crystal, symmetry, method, remark, electron effective mass [m₀]
F₃O₄SbSn₃, No. 146, DFT-r2SCAN, doubtful, 2.07
ordered Ga₁.₅In₀.₅S₃, No. 146, DFT-PBEsol, -, 0.07
CdHfN₂, No. 156, DFT-PBEsol, -, 0.21
ClF₂Li, No. 194, DFT-PBEsol, -, 0.92
K₂PtS₂, No. 36, DFT (LDA), -, 0.70
LiO₄RbTe, No. 82, AM05, -, 0.72
Mg₄PbSeTe₄, No. 139, DFT-r2SCAN, -, 0.29
KLaRbS₃TeY, No. 6, DFT-r2SCAN, doubtful, 0.59
AsB₄PSb₂, No. 38, DFT-PBEsol, -, 0.31
BeCd₄Te₆Zn, No. 8, DFT-r2SCAN, -, 0.12
I₂NaTl, No. 160, TASK, -, 0.76
CdHg2ZnS4, Amm2, PBEsol+U, doubtful: the gap is so narrow that the bands may be inverted, 0.05
BGa₃P₄, No. 115, DFT-PBEsol, -, 0.32
BrCl₅KV, No. 44, DFT-r2SCAN, doubtful, 1.88
GeO₈Sb₂Sr, No. 12, DFT-r2SCAN, -, 0.39
Cd6Se3STe2, C2, BEEF-vdW, -, 0.05
KGaGeSe3S, P1, DFT-r2SCAN, -, 0.44
Hg₂PbS₃, No. 9, DFT (LDA), -, 0.29
SrSn2Te3, P-3m1, rev-vdW-DF2, -, 0.14
RbSbSn, No. 160, mBEEF, -, 0.09
Cd₂O₄Rb₂Sr, No. 12, DFT (LDA), -, 0.39
GeS₂Sr, No. 6, DFT-r2SCAN, -, 0.44
Cu2CdSnSSe3, Cm, DFT-HSE06, -, 0.10
Na2TlNbO4, I-42m, AM05, -, 0.65